Computed values

When one impact of a neutral 8 eV He atom on pristine tungsten (100) surface (incident along the normal, on a line that passes 1.41 Å from W at the top and 1.74 Å from W at the top, slab at 0 K, at the moment of the greatest force on the projectile) is calculated with r²SCAN molecular dynamics (remark: one trajectory, not a mean), the net force on the projectile is 13.2 eV/Å, the projectile–nearest W distance is 1.43 Å and the projectile depth d below the host's uppermost atom (d < 0 above it) is 0.12 Å.
We ran r²SCAN molecular dynamics on one impact of a neutral 15 eV Ar atom on pristine monoclinic HfO2(-111) (incident along the normal, aimed at a point 0.1 Å from the middle of the widest gap between the top atoms, on a line that passes 0.30 Å from O 2.0 Å below the top and 1.78 Å from Hf 1.5 Å below the top, slab at 0 K, at the moment of the greatest force on the projectile) (remark: one trajectory, not a mean) and found that its net force on the projectile is 17.9 eV/Å, its projectile–nearest O distance is 1.88 Å, its projectile depth d below the host's uppermost atom (d < 0 above it) is 0.47 Å and its kinetic energy of the projectile is 2.38 eV.
When one impact of a neutral 14.3 eV Xe atom on pristine platinum (111) surface (target at 0 K, bombarded at 45° to the normal, line of incidence 1.61 and 1.20 Å from two Pt atoms in the top surface plane, when the incident particle experiences the largest force) is calculated with r²SCAN molecular dynamics (remark: one trajectory, not a mean), the net force on the projectile is 13.3 eV/Å, the projectile–nearest Pt distance is 2.18 Å, the projectile depth d below the host's uppermost atom (d < 0 above it) is -1.54 Å and the kinetic energy of the projectile is 7.56 eV.
We ran r²SCAN molecular dynamics on one impact of a neutral 25 eV Ar atom on Br-passivated 2×1 Si(100) surface with each dimer atom capped by a single Br (incident along the normal, on a line that passes 0.53 Å from Si 2.5 Å below the top and 1.39 Å from Si 3.8 Å below the top, slab at 0 K, at the moment of the greatest force on the projectile) (remark: one trajectory, not a mean) and found that its net force on the projectile is 22.8 eV/Å, its projectile–nearest Si distance is 1.64 Å, its projectile depth d below the host's uppermost atom (d < 0 above it) is 1.08 Å and its kinetic energy of the projectile is 6.80 eV.
We ran r²SCAN molecular dynamics on one impact of a neutral 15 eV Ar atom on pristine ruthenium (0001) surface (incident perpendicular to a 0 K slab, targeted 0.1 Å from the uppermost Ru atom, undeflected path passing 0.10 Å from a top Ru atom and 1.48 Å from one 2.0 Å below the top, at the instant of peak force on the projectile) (remark: one trajectory, not a mean) and found that its net force on the projectile is 44.9 eV/Å, its projectile–nearest Ru distance is 1.61 Å, its projectile depth d below the host's uppermost atom (d < 0 above it) is -1.53 Å and its kinetic energy of the projectile is 1.11 eV.
When one impact of a neutral 36 eV Ar atom on C(0001) (graphite) (incident along the normal, on a line that passes 0.08 Å from C at the top and 1.36 Å from C at the top, slab at 0 K, at the moment of the greatest force on the projectile) is calculated with r²SCAN molecular dynamics (remark: one trajectory, not a mean), the net force on the projectile is 34.2 eV/Å, the projectile–nearest C distance is 1.37 Å, the projectile depth d below the host's uppermost atom (d < 0 above it) is -0.99 Å and the kinetic energy of the projectile is 10.12 eV.
When one impact of a neutral 35 eV Ar atom on pristine MgO(100) (incident along the normal, on a line that passes 1.09 Å from O at the top and 1.11 Å from Mg at the top, slab at 0 K, at the moment of the greatest force on the projectile) is calculated with r²SCAN molecular dynamics (remark: one trajectory, not a mean), the net force on the projectile is 34.0 eV/Å, the projectile–nearest Mg distance is 1.60 Å and the projectile depth d below the host's uppermost atom (d < 0 above it) is -0.96 Å.